Calculations on the gas-phase electron–MoOBr3 collision process yielding the MoBr3⁺ fragment ion, a neutral O atom and 2 free electrons with CCSD(T)//ωB97X-D3(BJ) (remark: not checked against measurements; some of this molecule's thresholds have a large triples correction) yield a 0 K thermochemical limit for the reaction of 14.85 eV.

Calculations on an O atom (bonded to 4 Zn at 1.94 to 2.19 Å) in a-GaZnO (Ga:Zn = 1:2) (quenched sample no. 2, free of defects) with r²SCAN with semicore states (remark: such values missed their lab check; a learned potential made the glass; the sign means little, as η is near 1) yield a ¹⁷O quadrupolar coupling constant C_Q of 2.92 MHz.

With ωB97M-V//ωB97X-D3(BJ), we obtain for the gas-phase dissociation GeCl3Br⁻ → GeCl2Br + Cl⁻ (remark: not checked against measurements) a dissociation energy (T = 0 K) of 2.21 eV.

Calculations on a C atom (in a molecule with no bond to the surface; bonded to 3 H and C) of intact adsorbed acetic acid on hydroxylated α-Al2O3(0001) slab carrying 15.3 bridging OH groups per square nanometer of surface (adsorbed at a surface density of 0.73 × 10¹⁴ per cm²) with HSE06 ΔSCF on r²SCAN+rVV10 geometries (remark: not checked against measurements) yield a C 1s core-level shift with respect to C bound to 3 H and another C in gaseous AcOH of -1.16 eV.

With B3LYP-D4/C-PCM with no outer waters, we obtain for aqueous [Zr(H2PO2)(OH)3(H2O)2] (distorted octahedral, singlet, ligand bound by 1 O; ligand, in any protonation state: hypophosphite) a Zr–O(ligand) distance of 2.144 Å, a shortest Zr–OH bond length of 1.998 Å, a longest Zr–OH bond length of 2.004 Å, a shortest Zr–O_w bond distance of 2.328 Å and a max. zirconium–water bond length r(Zr–O_w) of 2.366 Å.

With r²SCAN+rVV10, we obtain for a C atom (bonded to 3 H and C; one of 4 alike) of intact adsorbed SiH3(NiPr2) on bare Cu(111) (coverage 1.14 per nm²) (remark: at best metastable, as a reacted form is lower) a min. C-H bond distance of 1.09 Å, a longest C–H bond length of 1.10 Å, a d_C-C of 1.52 Å and a height relative to the topmost heavy atom of the surface before adsorption of 3.3 Å.

With r²SCAN+SOC, we obtain for CaPtGe (space group Pnma) (r2SCAN structure, axes b < a < c) a G/A (ballistic) across (111) of 0.440 ×10¹⁵ S/m².

Calculations on ullmannite-type NiSbSe (DFT-r2SCAN optimised crystal structure) with PBEsol + Boltzmann transport with a constant relaxation time (remark: the same calculation in r2SCAN missed its lab check on Hall coefficients for a constant mean free path; the mean Hall coefficient's sign depends on the scattering that is assumed) yield an initial slope dρ_H/dB of the ordinary Hall resistivity at 295 K (negative if electron-like) of -4.29 ×10⁻¹⁰ m³/C.

With HSE06 ΔSCF, we obtain for a Si atom (bonded to 1 O at 1.72 Å and 2 Si at 2.40 Å; 0.0 Å from the defect's centre; 0.2 Å into the Si from the Si/SiO2 interface at the channel's upper face) at a Si dangling bond (backed by two Si and one O) (charge -1; 0.2 Å into the Si from the Si/SiO2 interface at the channel's upper face) in a stack of HfO2/SiO2 on Si(001) (model 2) (remark: atoms' shifts narrowly missed their lab check; one small model of the interface; the frozen core made Si's shifts 12% too large in test molecules) a Si 2p binding energy shift with respect to the average in the interior of defect-free silicon of -0.54 eV.

Calculations on the metal with the most spin at interstitial H (charge 0; with a neutral H atom or a hole on O) in a-InZnO (In:Zn = 1:2) with LAK on r²SCAN geometries (remark: a learned potential made the glass; the isotropic part lacks core polarization; such forms are almost never the stable ones; some sites aren't minima in HSE06; most sites ionize in HSE06) yield an isotropic ⁶⁷Zn hyperfine coupling (mean over 12 sites where that is Zn) of -36.0 MHz, an isotropic ⁶⁷Zn hyperfine coupling (lowest of 12 sites where that is Zn) of -67.0 MHz, an isotropic ⁶⁷Zn hyperfine coupling (highest of 12 sites where that is Zn) of 4.0 MHz and a scatter (1σ) of the isotropic ⁶⁷Zn hyperfine coupling (over 12 sites where that is Zn) of 22 MHz.

Calculations on an O atom (bonded to 4 Zn; 3.80 Å from the defect) at interstitial H (charge -1; as a hydroxyl; nearest metals Zn at 2.0 Å, Zn at 2.2 Å, Zn at 2.6 Å, In at 2.6 Å and Zn at 2.7 Å) in amorphous In-Zn oxide (In:Zn = 1:3) with DFT-r2SCAN (remark: such values missed their lab check; a learned potential made the glass; it may ionize in a larger cell; metals trap two of the electrons, and in HSE06 such forms are almost never as stable as charge +1) yield a ¹⁷O quadrupolar coupling constant C_Q of 1.99 MHz and an asymmetry η_Q of the quadrupole coupling tensor of 0.38.

Calculations on the first intermediate in the aqueous cleavage of the Si-O bond of Si(OH)-O at a corner of the cube Si8O12, whose other corners bear H (a cluster model of SiO2) by HF with H3O⁺ (3 further explicit waters, etchant at 1 mol/L, its parts already together, associative path; at this point: adduct) with ωB97M-V/SMD//B3LYP-D4 yield a WBI(Si–O_leaving) of 0.71, an IAO partial charge of the central Si of 1.90 e, an intrinsic atomic orbital (IAO) charge of the departing oxygen of -1.01 e and a Si–F Wiberg index for the newly created bond of 0.40.

Calculations on the (21-31) twin boundary in hcp ruthenium containing tungsten impurities (substitutional at Ru site, 3.21 solute atoms/nm²) with LAK + Landauer transport (remark: the same calculation in r2SCAN missed its lab check on pure metals' clean boundaries; may not be converged) yield an excess specific resistance relative to the clean boundary of 0.087 fΩ m², a resistance–area product (RA) of 0.866 fΩ m², a mean electron reflection probability of 56.8 % and a specific Landauer conductance (per unit area) of 0.6559 ×10¹⁵ S/m².

Calculations on the aqueous conversion of [B(HPO4)(OH)2]⁻ (trigonal planar, singlet, ligand bound by 1 phosphoryl O, protonated at phosphoryl O) to [B(H2PO4)(OH)3]⁻ (tetrahedral, singlet, ligand bound by 1 phosphoryl O, protonated at phosphoryl O ×2) (balanced by liquid water; ligand, in any protonation state: phosphate) with r²SCAN-D4/SMD//B3LYP-D4 with no outer waters (remark: not checked against measurements) yield a standard free energy change ΔG° at 25 °C of 17.9 kJ/mol.

With r²SCAN+rVV10, we obtain for the reaction P-O + H2O → P-OH + H-O of one molecule with one P-O bond in BPSG dielectric containing three boron and two phosphorus atoms per 14 silicon atoms (represented by Si28B6P4O75) (single representative site, bond length 1.57 Å, bond angle 127° at the leaving O, nearest neighbors 4 O for the attacked P and 1 P and 1 Si for the leaving O) (remark: this method missed its lab check on reaction energies; the glass is a bond-switching model) a change in Gibbs free energy on reaction at 1 bar per gaseous species and 25 °C of 0.13 eV, a change in Gibbs free energy on reaction at 1 bar per gaseous species and 400 °C of 0.77 eV and a change in Gibbs free energy on reaction at 1 bar per gaseous species and 900 °C of 1.57 eV.

With RPBE//rev-vdW-DF2, we obtain for *SiH3N(CH3)2 → *SiH2N(CH3)2 + *H over W(110) (remark: not checked against measurements) an energy change of the surface reaction, each species adsorbed on its own of -0.28 eV.

With DFT-r2SCAN, we obtain for substitutional C (C_Al) in the off-centre configuration in Al2Sc (space group Fd-3m) a relaxation volume in a 192-site supercell of -5.7 Å3, a d_min(defect–Al) of 2.10 Å and an off-centre displacement of the C defect atom from its site of 1.27 Å.

With DFT-r2SCAN, we obtain for substitutional hydrogen on an oxygen site, H_O, in amorphous indium gallium zinc oxide (In:Ga:Zn = 2:1:1) (q = -1, H–In = 1.77 and 2.30 Å, nearest O at 2.49 Å from H) (remark: a learned potential made the glass; this method's wavenumbers just missed their lab check) a top harmonic frequency among the H vibrations of 1546 cm^-1 and a net Bader charge of H of -0.42 e.

With DD-RSH-CAM, we obtain for an interstitial sodium atom in tetragonal SnO (remark: a lower state may be missing; this method missed its lab check) a q_max (stable charge states) of 1 e and a lowest stable defect charge state of 0.00 e.

With transition-state theory on CCSD(T)//PBE0-D3(BJ) with Lindemann falloff, we obtain for the gas-phase reaction Al(N(CH3)2)2(dmap) → Al(CH3N(CH2)CH2CH(CH3)O)(N(CH3)2) + HN(CH3)2 (dmap: 1-dimethylamino-2-propoxide) (remark: the same calculation in ωB97M-V missed its lab check on main-group rates; the saddle lies below the separated products) a log10(k/s⁻¹) at 300 °C and 100 Pa N2 of -2.6.

With DD-RSH-CAM, we obtain for an interstitial platinum atom in zinc-blende GaAs (space group F-43m) (remark: a lower state may be missing; a further charge may be stable; a charge may not be stable; this method missed its lab check) a q_max (stable charge states) of 1 e.

Calculations on the reaction Hf(NMe2)* + F* + HNMe2(g) → Hf(NMe2)2* + HF(g) at a top Hf atom (originally bonded to 6 F) on HfF4(100) slab (1.52 nm^2 surface supercell) with r²SCAN+rVV10 (remark: not checked against measurements; a state may be metastable) yield a reaction energy of the ligand uptake step of 0.99 eV.

Calculations on an O vacancy (charge 0; 1.7 Å into the amorphous SiO2 from the interface; nearest its centre are Si at 1.4 Å, Si at 1.4 Å and O at 2.2 Å) in a stack of amorphous Al2O3 on amorphous SiO2 with PBEsol on HSE06 geometries (remark: atoms' shifts narrowly missed their lab check; one small model of the interface) yield an initial-state O 1s BE shift due to the defect for the atom with the lower of 2 distinct values 2.8 Å from its center of -0.11 eV, a defect-induced O 1s XPS binding energy shift in the initial-state approximation for the one atom of the higher-valued of 2 types located 2.8 Å from the center of the defect of 0.21 eV, a defect-induced initial-state ΔE_B(O 1s) for one atom at a distance of 3.0 Å from the defect center of 0.17 eV, a mean initial-state Si 2p core-electron binding energy shift (ΔCEBE) induced by the defect on 2 atoms lying 3.4 Å from its centre of 0.12 eV, a defect-induced initial-state ΔE_B(O 1s) for one atom at a distance of 3.4 Å from the defect center of 0.09 eV and a defect-induced initial-state ΔE_B(Si 2p) for one atom at a distance of 3.7 Å from the defect center of 0.10 eV.

With r²SCAN+rVV10, we obtain for a free-standing (100) slab of antipolar orthorhombic (Pbca) HfO2 with 6 cation layers (H2O adsorbed on both surfaces at 2 per 26 Å² each, indexed to lattice parameters 10.0, 5.2 and 5.0 Å) (remark: not checked against measurements) a ⟨d_M–O⟩ for surface μ_4-O of 2.16 Å, an avg. Bader charge of surface O (CN = 4) of -1.33 e, an avg. M–OH bond length (surface OH, bound to 1 cation) of 1.99 Å, a mean QTAIM charge of surface OH with 1 nearest-neighbour cation of -0.66 e, an avg. M–OH bond length (surface OH, bound to 2 cations) of 2.14 Å and an average q_Bader of surface OH bound to 2 cations of -0.67 e.